Calculated properties

We ran transition-state theory on r²SCAN+rVV10 (no better than guessing on published processes) on the initial uptake of bis(ethylcyclopentadienyl)ruthenium after the inhibitor benzenethiol (100 Pa; a layer with a one-molecule gap in each cell wherever it stays) on pristine Ru(0001) against a methylated amorphous SiO$_2$ model of SiOCH bearing 2.8 Si-CH$_3$ and 1.4 OH groups per nm² (precursor at 10 Pa) (remark: this method missed its lab check on sticking probabilities; first steps on ideal surfaces, not a film's selectivity; one patch of a glass that a learned potential made; the slab may have a lower form; this approach missed its lab check on selectivity; uptake on Ru(0001) may be too high; uptake on SiOCH may be too high) and found that its lg of the substrate-to-substrate uptake rate ratio, Ru(0001) divided by SiOCH, T = 250 °C is 18.6 and its lg of the substrate-to-substrate uptake rate ratio, Ru(0001) divided by SiOCH, T = 350 °C is 15.5.